HSE06 (relaxed in HSE06) run on Cl interstitial in amorphous In₂O₃, Fermi level at the conduction band minimum, against ½Cl2 (remark: a learned potential made the glass; not checked against measurements) finished: formation energy standard deviation among defect sites, charge -1 = 0.39 eV
DD-PBE0 run on oxygen vacancy in amorphous SnO₂, Fermi level at the conduction band minimum, against ½O2 (remark: a learned potential made the glass; not checked against measurements; some of its traps are shallow in r2SCAN, and may ionise in a larger cell; at some sites another trap is over 1 eV lower) finished: formation energy standard deviation among defect sites, charge 0 = 0.99 eV